First-principles data

Calculations on ScGaO3 (P63cm) with DFT-HSE06 yield a magnetic moment of 0.00 μB per atom.
With r²SCANh, we obtain for As1 Cu1 Ge1 Te1 (Pca2_1, No. 29) a ΔHf of -0.10 eV per atom.